SbTeU<sub>2</sub> [P4/mmm, tetragonal] by DFT-PBE -> mass per unit volume 11.44 g/cm^3, energy above the convex hull of competing phases 89 meV/atom, cohesive energy per atom 4.74 eV/atom, electronic density of states at the Fermi level N(E<sub>F</sub>) 2.28 per eV per atom
CoNi [R-3m, rhombohedral] by DFT-r2SCAN -> net spin moment 1.3 Bohr magnetons per atom; vs experimental value: CoNi (Fm-3m): saturation moment per atom = 1.2 μB (extrapolated to 0 K and infinite field, magnetic induction)
B<sub>4</sub>Ir<sub>3</sub>OsY<sub>2</sub> [C2, monoclinic] by DFT-r2SCAN -> B<sub>0</sub> 208 GPa
Li<sub>2</sub>S<sub>2</sub>SeSn [Cmc2<sub>1</sub>, orthorhombic] by DFT-r2SCAN -> volume per atom 23 A^3/atom